Calculated properties

TiO2 in the rutile structure with Al on 2 of the Ti sites and 1 O site left vacant in 16 formula units, lowest arrangement found, (110) film at +1% biaxial strain, space group Cm, the ideal rutile cell's axes a ≤ b | PBEsol on r2SCAN+rVV10 geometries (remark: not checked against measurements; the rutile cell can't hold a distortion that may lower it; for one orientation of the dopants) | mean Born effective charge of Al along a 3.94 e | mean Born effective charge of Al along b 3.94 e | mean Born effective charge of Al along c 3.50 e | mean Born effective charge of Ti along a 5.47 e | mean Born effective charge of Ti along b 5.47 e | mean Born effective charge of Ti along c 6.96 e